Computed values

vdW-DF2 gives Cd4Zn3SeS6 (C2) (middle pair) (remark: doubtful: it includes the strain energy of another functional's geometry) an interaction energy of the pair (negative for attraction) of 0.004 eV.

SCAN+rVV10 predicts that Al4GaB7P12 (P3m1) (far pair) (remark: doubtful: it includes the strain energy of another functional's geometry) has an interaction energy of the pair (negative for attraction) of -0.607 eV.

rMS-RPBEl gives Ga6Al2P2SiSb5 (#1) (near pair) (remark: doubtful: it includes the strain energy of another functional's geometry) an interaction energy of the pair (negative for attraction) of 0.137 eV.

PBEsol gives TiV13Co2 (#8) (near pair) (remark: doubtful: the cells may differ in a second way, such as a distortion that only some of them made, so their differences needn't come from the stated change) an interaction energy of the pair (negative for attraction) of -0.313 eV.

PBEsol gives Hf15Te10Br2 (#8) (distant pair) (remark: doubtful) an interaction energy of the pair (negative for attraction) of -0.015 eV.

r2SCAN gives Ca4Ir4SO13 (#1) (middle pair) (remark: doubtful: the reference from which the result counts may be unsound) an interaction energy of the pair (negative for attraction) of -0.393 eV.

MACE-MPA-0+D3(BJ) (machine-learned potential) predicts that In9Ga3SbSe11 (#8) (near pair) has an interaction energy of the pair (negative for attraction) of -0.076 eV.

r2SCAN gives CdAg5Al10 (#8) (distant pair) (remark: doubtful: the cells may differ in a second way, such as a distortion that only some of them made, so their differences needn't come from the stated change) an interaction energy of the pair (negative for attraction) of -0.113 eV.

HSE12 gives La3Zn8GaIn3 (#1) (distant pair) (remark: doubtful: it includes the strain energy of another functional's geometry) an interaction energy of the pair (negative for attraction) of -0.017 eV.

HSE12+SOC predicts that ZrAl8B18 (#12) (near pair) (remark: doubtful: it includes the strain energy of another functional's geometry) has an interaction energy of the pair (negative for attraction) of -0.157 eV.

rVV10 gives In8MgSe7 (Cm) (middle pair) (remark: doubtful) an interaction energy of the pair (negative for attraction) of -0.283 eV.

HSE06 predicts that NaSc7C6 (#4) (distant pair) (remark: doubtful: it includes the strain energy of another functional's geometry) has an interaction energy of the pair (negative for attraction) of 0.329 eV.

HSE06+D3(BJ) predicts that TiSn3SAsSe6 (#8) (near pair) (remark: doubtful: it includes the strain energy of another functional's geometry) has an interaction energy of the pair (negative for attraction) of -0.701 eV.

PET-OMat-S (machine-learned potential) gives Ge7SbSi16 (#164) (distant pair) an interaction energy of the pair (negative for attraction) of 0.267 eV.

r2SCAN gives Sr3V2AsO7 (#8) (distant pair) (remark: doubtful: the reference from which the result counts may be unsound) an interaction energy of the pair (negative for attraction) of -0.392 eV.

rVV10 gives Se18S8I (P1) (far pair) (remark: doubtful) an interaction energy of the pair (negative for attraction) of -0.333 eV.